When As on the Sb site (As_Sb) in A15 V₃Sb (on 1 of 8 sublattice sites) is calculated with r²SCAN, the lattice constant a is 4.881 Å, the mean distance from the doped site to its 12 nearest neighbours is 2.664 Å and the change in volume per atom is -1.424 %. We ran r²SCAN on Ga substituting for Zn in Y4Ag3Zn in P4/mmm (1 in 4) and found that its lattice constant a is 3.599 Å, its lattice constant c is 14.53 Å, its mean distance from the doped site to its 8 nearest neighbours is 3.096 Å and its change in volume per atom is 0.079 %. When tetragonal Nb₂Ni (100) in I4/mcm (thickness t = 12.3 Å) is calculated with OFR2, the work function is 3.60 eV. When Te substituting for S in Sc2SbS in R-3m (1 in 7) is calculated with r2SCAN-L (remark: doubtful: it includes the strain energy of another functional's geometry), the substitution energy is 1.59 eV. We ran GGA-PBEsol on a neutral Al vacancy (8-fold site) in Ni2AgAl3 in P4/mmm (24-atom cell) and found that its density of states within about 0.4 eV of the Fermi level is 0.410 states/eV per atom. We ran GGA-PBEsol on tetragonal TaNb₂C₃ in P4/nmm and found that its lowest optical phonon at the zone centre (negative if imaginary) is 96.39 cm⁻¹. When monoclinic Au₆Sn₂Bi (001) in C2/c (thickness t = 3.5 Å) is calculated with r2SCAN+D3(BJ), the density of states within about 0.2 eV of the Fermi level is 0.464 states/eV per atom. We ran HSE12s on the (110) surface of La3Ir3Ga2 in Cmcm (7.8 Å film) (remark: doubtful: it includes the strain energy of another functional's geometry) and found that its surface energy is 1.17 J/m².